Computed values

an antipolar Pbca HfO2 (100) slab in vacuum (6 cation layers) (indexing cell: 10.0 × 5.2 × 5.0 Å, supercell: 2×1, surfaces: bare) was studied in r2SCAN+rVV10 (remark: not checked against measurements; the k-mesh can miss a band edge), where its electron affinity measured from the bulk E_C to the mean of the two surface vacuum levels equals 3.76 eV.